According to r2SCAN+D3(BJ)-ATM, FrScO2 (space group P63/mmc) has an electron effective mass of 0.40 m_0.